Calculated properties

Nb2LiNaS4 [P-3m1] by r2SCAN meta-GGA → hole mass (harmonic mean over directions) 0.604 m_e, shear modulus (Hill average) 58.23 GPa, Young's modulus (Hill average) 142.4 GPa, elastic constant C11 189.6 GPa, elastic constant C12 54.68 GPa
C7H3ClN2O2 [P-1] by r2SCAN+D3(BJ)-ATM (remark: doubtful) → hole mass (harmonic mean over directions) 3.296 m_e
CsZnP [P-6m2], -1.6% uniaxial strain along [1-100] by vdW-DF2 → hole mass (harmonic mean over directions) 0.215 m_e, energy relative to the unstrained cell 1.725 meV/atom, uniaxial stress, positive in tension -1.148 GPa
cubic TiBaO3 [Pm-3m], at 16 GPa by DFT (PBEsol) (remark: doubtful) → hole mass (harmonic mean over directions) 1.044 m_e
SnC2O4 [C2/c], -1% biaxial strain in the (001) plane by vdW-DF-cx (remark: doubtful) → hole mass (harmonic mean over directions) 1.366 m_e
Mg3Hg2S4Se [R3m], on the lattice of Pb2Mg3S4Se by mBJ → hole mass (harmonic mean over directions) 0.577 m_e
GaNbO4 [C2/m], +0.75% uniaxial strain along [100] by DFT-LDA (remark: doubtful) → hole mass (harmonic mean over directions) 2.586 m_e
NbLiS3 [R-3] by r2SCAN meta-GGA → hole mass (harmonic mean over directions) 0.915 m_e